Computed values

| compound | case | functional | remark | ΔE‡ relative to the separated reactants [eV] | activation barrier from the adsorbed state [eV] | ΔE_TS, inhibited minus uninhibited surface, each at its best site [eV] |
|---|---|---|---|---|---|---|
| methylated amorphous SiO2 (a model of SiOCH), with 2.8 Si-CH3 and 1.4 OH per nm² | reaction O-H* + AlCl3 → O-AlCl2* + HCl at a full inhibitor layer of (dimethylamino)trimethylsilane (bound by SiMe3(NMe2) + H* → SiC3H9* + C2H7N; 0.7 per nm²), 1.45 nm² cell | optB88-vdW//r²SCAN+rVV10 | not checked against measurements; from a constrained structure, not a true saddle; one patch of a glass that a learned potential made; the slab may have a lower form | 0.56 | 1.77 | 1.29 |